crystal & method & energy per unit interface area [J/m^2] \\
\hline
NiSi2 on Cd2SeTe(001) & r2SCAN & 1.06 \\